RPBE gives zinc diffusion along the Σ9 (114)[1-10] symmetric tilt grain boundary in bcc Mo (remark: the same calculation in r2SCAN missed its lab check) a migration barrier of the pair of substitutional Zn and a vacancy on Mo sites (along [1-10]) of 1.09 eV, a migration barrier of the pair of substitutional Zn and a vacancy on Mo sites (along [22-1]) of 1.43 eV, a migration barrier of the Zn interstitial or interstitialcy (along [1-10]) of 0.93 eV and a migration barrier of the Zn interstitial or interstitialcy (along [22-1]) of 1.79 eV.